Calculated properties

Task: estimate the MACE-MPA-0 (machine-learned potential) result for orthorhombic hafnium vanadium nickel silicide HfVNi4Si4 (Cmmm, No. 65).
Answer: incompressibility 155 GPa